According to PBEsol + Landauer transport, an interstitial oxygen impurity at the asymmetric Σ75 (3 4̄ 0)/(2 1̄1 10) grain boundary with 52.2° misorientation in RuAl (CsCl structure) (site ranked 1 of 127 from the most stable by a learned potential, 0.75 solute atoms per nm²) (remark: the same calculation in r2SCAN missed its lab check on pure metals' clean boundaries) has an added area-specific resistance vs. the undoped boundary of 0.080 fΩ m², an areal resistance of 1.36 fΩ m², an average probability that an electron coming from the (3 4̄ 0) grain is reflected of 64.9 %, an average probability that an electron coming from the (2 1̄1 10) grain is reflected of 65.0 % and a conductance per area from the Landauer formula of 0.4779 ×10¹⁵ S/m².

At the LAK + Landauer transport level, interstitial O at the asymmetric 53° grain boundary (12 -10 -2 3)/(-4 -6 10 13) in hcp Ru (site ranked 135 of 161 from the most stable by a learned potential, 0.77 solute atoms per nm²) (remark: the same calculation in r2SCAN missed its lab check on pure metals' clean boundaries; may depend on the cell's size) shows an added area-specific resistance vs. the undoped boundary of 0.067 fΩ m², an areal resistance of 0.862 fΩ m², a R̄ for electrons incident from the (12 -10 -2 3) grain of 54.3 %, a R̄ for electrons incident from the (-4 -6 10 13) grain of 61.2 % and a conductance per area from the Landauer formula of 0.6704 ×10¹⁵ S/m².